Calculated properties

According to r2SCAN-L, Sn2Zn2SeTe3 [P3m1] has a computed min. direct gap of 0.914 eV.
According to r2SCAN meta-GGA, BaBiF6 [R-3m, rhombohedral] (under 8 GPa) has a N(E) within ~0.2 eV of EF of 0.390 states/eV per atom.
According to r2SCAN meta-GGA, Ti2Mn3Au [P63/mmc, hexagonal] has a cell volume per atom of 14 Å3/atom.
According to CHGNet 0.3.0 (machine-learned potential), CoWF6 [R-3] has a lowest Γ-point phonon frequency excluding acoustic modes (imaginary reported as negative) of 67.65 1/cm.
According to r2SCAN meta-GGA, CaMgPH [R-3m, rhombohedral] (+2% biaxial strain parallel to (0001)) has a computed bandgap of 1.6 eV.
At the r2SCAN meta-GGA level, rhombohedral WS2 (shear strain of +1.5% between the [1-100] and [11-20] directions) (remark: doubtful) shows an effective mass of electrons of 0.57 m_0.
At the DFT (PBEsol) level, KLaHf2O6 [P4/mmm, tetragonal] shows a cell volume per atom of 14 Å3/atom.
According to DD-RSH-CAM, GaNbF8 [Cmmm, orthorhombic] has a strong-absorption onset (α = 10 μm⁻¹) of 9.961 eV, a reflectance R at λ = 589 nm of 3.550 %, a refractive index at a wavelength of 589 nm of 1.464, a 589 nm extinction coefficient of 0.000, a refractive index at a wavelength of 193 nm of 1.534 and a 193 nm extinction coefficient of 0.000.
At the SCAN+rVV10 level, SrCF [C2/m, monoclinic] (remark: doubtful: it includes the strain energy of another functional's geometry) shows a formation energy per atom of -2.2 eV per atom.
According to DFT (PBEsol), ZrRuSi [P-62m] (+1.2% shear strain between [1-100] and [0001]) has a reflectance R at λ = 589 nm of 56.12 %, a refractive index at a wavelength of 589 nm of 4.181, a 589 nm extinction coefficient of 3.357, a refractive index at a wavelength of 193 nm of 1.971 and a 193 nm extinction coefficient of 1.847.
According to mBEEF, HfTi5Ga4 [P4/m] has a N(E) within ~0.2 eV of EF of 1.053 states/eV per atom.
At the MS0 level, HfZrRuCo [F-43m, cubic] shows a formation energy per atom of -0.7 eV per atom.
At the r2SCAN meta-GGA level, NiAs-type PtSn shows a C13 of 93.36 GPa, a C33 of 301.7 GPa, a C44 of 63.36 GPa, a νH of 0.350, a speed of sound (longitudinal, polycrystalline) of 4.052 km s⁻¹ and a vt (polycrystal) of 1.947 km s⁻¹.
At the HSE06 hybrid DFT level, KBaP [F-43m, cubic] shows a volumetric mass density of 3.098 g/cc, an average nearest-neighbor distance of 3.305 Å, an a of 7.633 Å and an average distance from the P site to its 8 nearest neighbors of 3.305 Å.
According to HSE06 hybrid DFT, ordered HgS0.25Se0.5Te0.25 [Pmm2, orthorhombic] (remark: doubtful: it includes the strain energy of another functional's geometry) has an energy relative to the P-4m2 ordering of 1.516 meV atom⁻¹.
At the r2SCAN meta-GGA level, LaYSbBi [R3m, rhombohedral] (uniaxial strain ε = +2% along [11-20]) shows a cell volume per atom of 34 Å3/atom.
At the LDA+U level, H4MnO2Cl2 [C2/m] (+3% uniaxial strain along [001], other dimensions held) (remark: not the ground state) shows an effective mass of electrons of 0.44 m_0.
According to GFN1-xTB (tight binding), ordered In0.4Ga0.6As [Imm2, orthorhombic] (+3% biaxial strain parallel to (001)) has a cell volume per atom of 25 Å3/atom.
According to DFT (PBEsol), ordered Sn0.75Si0.75Ge0.5C [P3m1, trigonal] (under 4 GPa) has a N(E) within ~0.4 eV of EF of 0.141 states/eV per atom.
At the r2SCAN meta-GGA level, PbGeAs2 [I-42d, tetragonal] shows a cell volume per atom of 27 Å3/atom.
At the BEEF-vdW level, Cr2AgSe4 [Fd-3m, cubic] (AFM ↑↑↓↓) shows a net magnetization of 0.0 Bohr magnetons per atom.
According to HSE06+D3, C4Cl3CoO4Si [R3, rhombohedral] has a computed bandgap of 5.4 eV.
At the r2SCAN meta-GGA level, Hf6IrCo [I4/mmm, tetragonal] shows a volumetric mass density of 14.36 g/cc, an average nearest-neighbor distance of 2.854 Å, an a of 4.558 Å, a unit cell dimension c of 14.71 Å and a mean first-shell distance ⟨R⟩ for the Hf site of 3.102 Å.
According to HISS, VTeS [P2/m, monoclinic] (nonmagnetic calculation) has a computed bandgap of 0.0 eV.
According to DFT-LDA, SrSc2FeO6 [R-3, rhombohedral] (remark: doubtful: it includes the strain energy of another functional's geometry) has a formation energy per atom of -3.0 eV per atom.
According to DFT (PBEsol), ordered HfCuGe0.5Si0.5Sb [P-4m2, tetragonal] has a K0 of 116 GPa.
At the HSE06 hybrid DFT level, LaIrSi2 [Cmcm, orthorhombic] (remark: doubtful: it includes the strain energy of another functional's geometry) shows a formation energy per atom of -1.1 eV per atom.
At the RS-DDH level, CaK2Se2 [P-3m1, trigonal] (+0.8% biaxial strain parallel to (10-10)) shows a computed min. direct gap of 3.523 eV.
According to BEEF-vdW, NiNa2CuO4 [P2/m, monoclinic] has a net magnetization of 0.3 Bohr magnetons per atom.
According to LDA+U, Sr2NiTaO6 [Fm-3m, cubic] (nonmagnetic calculation) has a N(E) within ~0.4 eV of EF of 0.299 states/eV per atom.
At the r2SCAN meta-GGA level, SrRhCl6 [R-3m, rhombohedral] shows a N(E) within ~0.2 eV of EF of 0.584 states/eV per atom, a spin polarisation near the Fermi level of -99.11 % and a maximum site-projected spin moment of 0.580 μ_B.
According to MS1, BaSeBr [Immm, orthorhombic] has an effective mass of electrons of 0.57 m_0.